Calculated properties

The (11-20) surface of ScPdSi in P-6m2 (film thickness 8.4 Å) was studied in HSE06, where its workfunction equals 4.02 eV.

Fe substituting for Sn (Fe_Sn) in stannite Cu2HgSnSe4 in I-42m (on 1 of 4 sublattice sites) was studied in r2SCAN+rVV10 (remark: doubtful: it includes the strain energy of another functional's geometry), where its energy of substitution equals 0.50 eV.

Within TM, Ta8Co in I4/mmm is found to have an average DOS within approximately ±0.4 eV of the Fermi level of 1.005 states/eV per atom.

Within HSE06, the (11-20) surface of 1T-PdSe2 (film thickness 7.5 Å) is found to have an average DOS within approximately ±0.2 eV of the Fermi level of 0.332 states/eV per atom.

CaZnTeO5 in C2/c was studied in BEEF-vdW (remark: doubtful: it includes the strain energy of another functional's geometry), where its heat of formation equals -1.75 eV per atom.

MgPtPd4 in Cmmm was studied in EAM (force field) (remark: without LO-TO splitting), where its ω_max(Γ) equals 358 cm-1.

P substituting for Sb (P_Sb) (5-fold site) in LaCu2Sb2 in Cmme (on 1 of 12 sublattice sites) was studied in PBEsol, where its average DOS within approximately ±0.4 eV of the Fermi level equals 0.316 states/eV per atom.

S substituting for Se in Zr2Se in P63/mmc (1 in 8) was studied in LDA (remark: doubtful: it includes the strain energy of another functional's geometry), where its energy of substitution equals -0.76 eV.

VSnS2Se2 in P-3m1 was studied in r2SCAN+D3(BJ), where its average DOS within approximately ±0.4 eV of the Fermi level equals 0.316 states/eV per atom, its spin polarization near EF equals 82.22 % and its maximum spin magnetic moment on a single atom equals 1.369 μ_B.

Mg4Rh2PtAu in R-3m was studied in r2SCAN, where its volume per atom equals 15.3 Å³ per atom.

Sn substituting for Al (Sn_Al) (site 3 of 4) in Ru5Rh2Al7 in P2/m (on 1 of 14 sublattice sites) was studied in HISS, where its average DOS within approximately ±0.4 eV of the Fermi level equals 0.249 states/eV per atom.

Within HISS, the (100) surface of K2AgVSe4 in Fddd (film thickness 4.4 Å) is found to have a calculated VBM–CBM gap of 1.74 eV.

Within PBEsol, the (10-10) surface of Hf3C2N in P-3m1 (film thickness 5.6 Å) is found to have an average DOS within approximately ±0.2 eV of the Fermi level of 0.626 states/eV per atom.

Within r2SCAN, a (101) film of Zr2Ge (t ≈ 10 Å, outermost Ge atoms replaced with Al) is found to have a workfunction of 3.58 eV.

Within r2SCAN+D3(BJ)-ATM, the (100) surface of Sr2CdAs2 in Cmc21 (film thickness 6.6 Å) is found to have an electron affinity χ of 3.29 eV.

InGa3Al3P7 in R3m was studied in LDA, where its calculated largest energy gap near the Fermi level equals 1.083 eV and its calculated E_gap (HOMO-LUMO) equals 1.083 eV.